First-principles data

amorphous InGaZnO₄ generated with a cooling rate of 270 K/ps, O atom (bonded to 1 In and 2 Ga; 3.78 Å from the defect) at an O vacancy (charge +2; the missing O was bonded to 1 Ga and 2 Zn; nearest metals Zn at 2.2 Å, Zn at 2.4 Å, Ga at 2.5 Å, Ga at 2.7 Å and Ga at 2.7 Å)
functional: DFT-r2SCAN
remark: such values missed their lab check; a learned potential made the glass; includes a lasting rearrangement of the glass
quadrupole coupling C_Q of ¹⁷O: 4.69 MHz
field-gradient asymmetry η: 0.77